Computed values

When TeS (P1, #1) (at 1 GPa) is calculated with PBEsol, the calculated bandgap energy is 0.45 eV.
We ran revPBE0 on C2Cl16Si6 (P-1, #2) and found that its calculated bandgap energy is 6.79 eV.
When the palladium selenide Pd2Se3 (Cmcm, #63) is calculated with PBEsol+DMFT, the calculated bandgap energy is 0.47 eV.
When the silver gold thallium telluride AgAuTl2Te8 (P-1, #2) is calculated with HISS, the calculated bandgap energy is 0.00 eV.
We ran r2SCAN on Ca3In2O6 (I4/mmm) (at 6 GPa) and found that its calculated bandgap energy is 1.64 eV.
When MoSi7C8 (P3m1, #156) is calculated with LDA, the calculated bandgap energy is 0.00 eV.
We ran CAM-B3LYP on carbon bisulfide (CS2) (Cmce, #64) (biaxial ε∥ = -0.8%, (001) plane) and found that its calculated bandgap energy is 7.07 eV.
When MgCd3S4 (P-4m2) is calculated with PBEsol, the calculated bandgap energy is 1.44 eV.